Computed values

HSE06 hybrid DFT predicts that cubic NaRuO3 (space group Pn-3) has a computed least direct gap of 1.89 eV. HSE06 hybrid DFT predicts that tetragonal RaAg2SiS4 (space group I-42m) has a computed least direct gap of 2.87 eV, a computed band gap with spin-orbit coupling of 2.06 eV, a density of 5.19 g/cm³ and an energy above competing phases of -35 meV/atom. HSEsol gives monoclinic Li2SrCaMgSiN4 (space group P21/m) a computed least direct gap of 3.22 eV, a computed band gap with spin-orbit coupling of 2.85 eV, a density of 3.52 g/cm³ and an energy above competing phases of 54 meV/atom. HSE06 hybrid DFT gives rhombohedral NaAc3CdO6 (space group R-3c) a computed least direct gap of 3.72 eV.